First-principles data

RPBE on r2SCAN geometries gives Ni impurity in tantalum carbide (TaC) in Fm3̄m (Δμ_i ≤ 0 and vacancy E_f ≥ 0 as the only bounds on the rich limits, no limits from other compounds) (remark: not checked against measurements) an activation energy for interstitial diffusion at equilibrium under Ta-rich conditions, referenced to the most stable site of 5.12 eV and an activation energy for interstitial diffusion at equilibrium under C-rich conditions, referenced to the most stable site of 4.99 eV.
HSE06 on r2SCAN geometries gives an O atom (bonded to 1 In and 3 Zn; 3.16 Å from the defect) at an O vacancy (charge 0; the missing O was bonded to 1 In and 3 Zn; nearest metals Zn at 1.4 Å, Zn at 1.8 Å, In at 2.0 Å, Zn at 2.5 Å and Zn at 3.1 Å) in amorphous ternary oxide containing indium and zinc in a mole ratio of 1 to 3 (remark: such values missed their lab check; a learned potential made the glass; the structure isn't a minimum in HSE06) a nuclear quadrupole coupling constant C_Q of ¹⁷O of 2.86 MHz.
DFT (PBEsol) predicts that H interstitial at the (1/2)⟨110⟩ dislocation of 60° character in iridium (Ir) in Fm3̄m (1/2⟨110⟩(111) slip system, dislocation line along ⟨110⟩, one defect every 8.1 Å along the dislocation) has a distance between H and its closest neighboring atom in the bulk of 1.95 Å and a Löwdin charge of H in the bulk of -0.09 e.
transition-state theory on ωB97M-V//r2SCAN+rVV10 gives the etch step CH3Cl(g) → CH3 (on 1 O) + Cl (on 1 Ti) (CH3Cl breaking its C-Cl bond) on unmodified anatase TiO₂(001) (surface unit cell of 1.28 nm²) (remark: not checked against measurements) a log10 of the rate per vacant site in s⁻¹ for barrier crossing from the gas phase, 1 Torr and 25 °C of -6.0, a log10 of the rate per vacant site in s⁻¹ for barrier crossing from the gas phase, 1 Torr and 250 °C of -2.8, a log10 of the rate per vacant site in s⁻¹ for barrier crossing from the gas phase, 1 Torr and 600 °C of -0.8, a log10 of the rate constant (s⁻¹) from the adsorbed state at 25 °C of -4.4, a log10 of the rate constant (s⁻¹) from the adsorbed state at 250 °C of 2.7 and a log10 of the rate constant (s⁻¹) from the adsorbed state at 600 °C of 6.5.
DFT (PBEsol) gives intermetallic La₂Au in Pnma (structure optimized with r2SCAN, axes chosen so that c > a > b) a Sharvin conductance per unit area through the (001) plane of 0.248 ×10¹⁵ S/m², a Sharvin conductance per unit area through the (100) plane of 0.374 ×10¹⁵ S/m², a Sharvin conductance per unit area through the (010) plane of 0.400 ×10¹⁵ S/m², a Sharvin conductance per unit area through the (110) plane of 0.412 ×10¹⁵ S/m², a Sharvin conductance per unit area through the (101) plane of 0.345 ×10¹⁵ S/m² and a Sharvin conductance per unit area through the (011) plane of 0.382 ×10¹⁵ S/m².
ωB97M-V//ωB97X-D3(BJ) predicts that the gas-phase dissociative electron attachment e⁻ + Mo(OMe) → Mo + OCH3⁻ (remark: not checked against measurements) has a thermochemical threshold at 0 K of 1.55 eV.
scalar-relativistic CCSD(T) predicts that an isolated neutral K–Tl atom pair (lowest electronic state found, relative to the separated-atom limit) (remark: not checked against measurements; lacks spin-orbit coupling, which matters here) has a pair potential V(r) at r = 1 Å of 180.0 eV, a pair potential V(r) at r = 1.1 Å of 120.9 eV, a pair potential V(r) at r = 1.2 Å of 82.73 eV, a pair potential V(r) at r = 1.3 Å of 57.33 eV, a pair potential V(r) at r = 1.4 Å of 40.14 eV and a pair potential V(r) at r = 1.5 Å of 28.36 eV.
DFT (r2SCAN) predicts that the asymmetric 40.5° grain boundary (5 -14 3)/(-5 -13 6) (Σ23) in fcc Al has a distance from the center of the largest interstitial hole to the nearest nucleus of 2.29 Å.
rev-vdW-DF2//r2SCAN+rVV10 predicts that the reaction Ge2H6(g) → GeH3* + GeH3* (dissociative adsorption) at the two atoms of one dimer (bare Si and bare Si) on otherwise Br-saturated Si(001)(2×1) (surface cell area 2.36 nm²) (remark: not checked against measurements) has an E_ads before reaction (negative = bound) of -0.72 eV and an energy of the product relative to the separated reactants of -2.25 eV.
a collision-limit estimate on PBE0-D3(BJ) predicts that the gas-phase reaction InH2(OH) → InH2 + OH (remark: not checked against measurements) has an upper-bound log10 k(p→∞) at 200 °C, with k in s⁻¹ of -23.8, an upper-bound log10 k(p→∞) at 300 °C, with k in s⁻¹ of -16.6 and an upper-bound log10 k(p→∞) at 400 °C, with k in s⁻¹ of -11.6.
RPBE at r2SCAN's lattice gives a N atom occupying an O lattice site paired with a Sn atom occupying a Si lattice site in quartz (silica) in P3₂21 (C1-symmetric defect with net charge -1) a bond length r(N–Si) in the defect centre of 1.653 Å.
RPBE predicts that interstitial O in TiSi2 in Fddd (with a the shortest axis and c the longest) (remark: not checked against measurements) has a defect formation energy relative to the lowest-energy O site at the Ti-rich limit where a native defect becomes spontaneous of 0.36 eV, a defect formation energy relative to the lowest-energy O site at the Si-rich limit where a native defect becomes spontaneous of 1.03 eV and an E_f − E_f,min for O sites at mid-range chemical potentials of 0.00 eV.